Calculated properties

Formula, Symmetry, Case, Functional, Remark, Surface energy [J/m2], measured
(110) MnCrGe2 surface, "Fm-3m, cubic", film 8.2 angstroms in thickness, DFT-LDA, -, 1.23, -
(110) titanium nitride surface, -, film 4.5 angstroms in thickness, GGA-PBEsol, -, 3.13, -
(11-20) WC-type molybdenum mononitride surface, "P-6m2, hexagonal", film 4.3 angstroms in thickness, PET-OMAD-S (machine-learned potential), -, 2.31, -
(110) TiWMoNi surface, "F-43m, cubic", film 8.7 angstroms in thickness, EAM (force field), -, 1.93, -
epsilon-Cu3Sn, Pmmn, "(100) surface, 6.4 Å film", GGA-PBEsol, -, 1.10, -
(001) Ni3Al4 surface, "C2/m, monoclinic", film 13.7 angstroms in thickness, AM05, doubtful: it includes the strain energy of another functional's geometry, 1.73, -
YB6, Pm-3m, "(111) surface, 4.7 Å film", r²SCAN, doubtful: it includes the strain energy of another functional's geometry, 1.57, -
(110) zinc telluride surface, -, film 4.4 angstroms in thickness, GGA-PBE, -, 0.19, "surface energy = 0.56 J/m² ((110) face, fracture energy, fracture experiments)"
(001) alpha-cristobalite germanium dioxide surface, "P41212, tetragonal", film 5.5 angstroms in thickness, PW91, doubtful: it includes the strain energy of another functional's geometry, 1.41, -
(10-10) Hf2CN surface, "P-3m1, trigonal", film 11.0 angstroms in thickness, PET-MAD-S 1.6 (machine-learned potential), -, 2.85, -
(11-20) layered lithium cobalt oxide surface, "R-3m, rhombohedral", film 7.0 angstroms in thickness, LAK, doubtful: it includes the strain energy of another functional's geometry, 2.68, -
AuSn2, Fm-3m, "(111) surface, 7.7 Å film", WC, doubtful: it includes the strain energy of another functional's geometry, 0.45, -
Ru2Al3, I4/mmm, "(001) surface, 14.3 Å film", GGA-PBE, -, 1.29, -
(100) Li2AgCd surface, "F-43m, cubic", film 4.6 angstroms in thickness, rev-vdW-DF2, doubtful: it includes the strain energy of another functional's geometry, 0.77, -
lautite (CuAsS), Pnma, "(010) surface, 3.8 Å film", WC, doubtful: it includes the strain energy of another functional's geometry, 0.44, -
(11-20) Cd2SSe surface, "P3m1, trigonal", film 4.2 angstroms in thickness, PBE+D3(BJ), doubtful: it includes the strain energy of another functional's geometry, 0.50, -
NaTl-type LiZn, Fd-3m, "(111) surface, 14.2 Å film", PBE+D3(BJ), doubtful: it includes the strain energy of another functional's geometry, 1.08, -
MnFe, Pm-3m, "(110) surface, 9.7 Å film", DFT-LDA, doubtful, 3.14, -
(110) Li3PS2Se2 surface, "Fmm2, orthorhombic", film 14.4 angstroms in thickness, PET-OMAD-S (machine-learned potential), -, 0.32, -
W2MoSi6, C222, "(001) surface, 19.9 Å film", r²SCAN, doubtful: it includes the strain energy of another functional's geometry, 2.12, -
(001) TiTa2Si6 surface, "C222, orthorhombic", film 19.8 angstroms in thickness, PET-MAD-S 1.6 (machine-learned potential), -, 2.32, -
(11-20) WC-type chromium monocarbide surface, "P-6m2, hexagonal", film 4.0 angstroms in thickness, GGA-PBEsol, doubtful, 3.94, -
(11-20) HfTa surface, "R-3m, rhombohedral", film 6.1 angstroms in thickness, PET-MAD-S 1.6 (machine-learned potential), -, 2.18, -
L12 Pd3Fe, Pm-3m, "(111) surface, 8.8 Å film", GGA-PBE, doubtful: it includes the strain energy of another functional's geometry, 1.37, -